Simulation summary

## tetragonal Ba$_3$Sr$_4$(101) surface in I4/mmm, #139, 4.7 Å film
vdW-DF3-opt1 results
remark: doubtful
density of states within about 0.2 eV of the Fermi level: 1.759 states/eV per atom

## trigonal HfPdNiAl in P$\bar{3}$m1, #164
PBEsol results
density of states within about 0.2 eV of the Fermi level: 0.552 states/eV per atom
shear modulus (Hill average): 62.88 GPa
Young's modulus (Hill average): 167.7 GPa
elastic constant C11: 260.1 GPa
elastic constant C12: 131.9 GPa
elastic constant C13: 116.5 GPa

## tetragonal LaY$_2$Cu in P4/mmm, #123
PBEsol results
density of states within about 0.2 eV of the Fermi level: 1.371 states/eV per atom
mean Fermi velocity: 2.790 10⁵ m/s
shear modulus (Hill average): 24.39 GPa
Young's modulus (Hill average): 62.23 GPa
elastic constant C11: 84.01 GPa
elastic constant C12: 30.78 GPa

## rhombohedral PtAg$_2$Cu$_4$(11$\bar{2}$0) surface in R3m, #160, 6.8 Å film
rev-vdW-DF2 results
density of states within about 0.2 eV of the Fermi level: 0.423 states/eV per atom

## tetragonal Sc$_4$ZrN$_4$(001) surface in I4/m, #87, 8.9 Å film
r²SCAN results
density of states within about 0.2 eV of the Fermi level: 0.347 states/eV per atom

## tetragonal VWRu(100) surface in P4/nmm, #129, 7.6 Å film
MGGAC results
density of states within about 0.2 eV of the Fermi level: 0.894 states/eV per atom

## rhombohedral RuCo$_5$Ni(11$\bar{2}$0) surface in R3m, #160, 3.8 Å film
r²SCAN results
density of states within about 0.2 eV of the Fermi level: 1.057 states/eV per atom
spin polarisation near the Fermi level: -57.91 %
largest spin moment on one atom: 2.155 μB

## rhombohedral Sc$_4$Zn$_3$Si in R$\bar{3}$m, #166
HSE06 results
density of states within about 0.2 eV of the Fermi level: 0.476 states/eV per atom

## hexagonal Mg$_2$Ni$_3$In(10$\bar{1}$0) surface in P6$_3$/mmc, #194, 8.8 Å film
HSE06 results
density of states within about 0.2 eV of the Fermi level: 0.384 states/eV per atom

## AuCu5 in Cmmm, (100) surface, 11.0 Å film
HSE06 results
density of states within about 0.2 eV of the Fermi level: 0.217 states/eV per atom

## Mg4GaSn in P4/mmm, (101) surface, 7.6 Å film
HISS results
density of states within about 0.2 eV of the Fermi level: 0.482 states/eV per atom

## ScAgAs$_2$, (101) film, about 11 Å thick (on the ordered crystal's own axes), with Pd for the outermost Ag
HSE06 results
density of states within about 0.2 eV of the Fermi level: 0.350 states/eV per atom

## AuAgIn in I4mm, (100) surface, 10.7 Å film
HSE06 results
density of states within about 0.2 eV of the Fermi level: 0.268 states/eV per atom

## monoclinic Ca$_2$W$_2$N$_5$(001) surface in C2/m, #12, 5.7 Å film
r2SCAN+D3(BJ) results
density of states within about 0.2 eV of the Fermi level: 0.312 states/eV per atom

## hexagonal YCuIn in P$\bar{6}$2m, #189
SG4 results
remark: doubtful
density of states within about 0.2 eV of the Fermi level: 0.466 states/eV per atom

## ZrTi$_3$Nb$_3$, (001) film, about 15 Å thick (on the ordered crystal's own axes), with Ta for the outermost Zr
HSE12s results
density of states within about 0.2 eV of the Fermi level: 1.081 states/eV per atom